interstitial hydrogen in amorphous SnO₂, charge -1, as a hydroxyl whose O is bonded to Sn at 2.07 Å, Sn at 2.08 Å, with the next O 1.7 Å from H by r2SCAN (remark: a learned potential made the glass; this method's wavenumbers just missed their lab check) -> harmonic O–H bond-stretching wavenumber 3103 cm-1, bond length d(O-H) 0.996 angstrom, Bader charge of the hydrogen atom 0.64 e
H_i defect in amorphous In-Si-Zn oxide, cation ratio In:Si:Zn = 3:1:2, charge -1, as a hydroxyl whose O is bonded to Zn at 2.01 Å, In at 2.27 Å, In at 2.61 Å, with the next O 2.49 Å from H by r2SCAN (remark: a learned potential made the glass; this method's wavenumbers just missed their lab check) -> harmonic O–H bond-stretching wavenumber 3686 cm-1, bond length d(O-H) 0.969 angstrom, Bader charge of the hydrogen atom 0.56 e
interstitial H in amorphous In-Ge oxide (In:Ge = 5:1), charge -1, as a hydroxyl whose O is bonded to In at 2.19 Å, In at 2.28 Å, In at 2.28 Å, with the next O 1.6 Å from H by r2SCAN (remark: a learned potential made the glass; this method's wavenumbers just missed their lab check) -> harmonic O–H bond-stretching wavenumber 3055 cm-1, bond length d(O-H) 0.997 angstrom, Bader charge of the hydrogen atom 0.62 e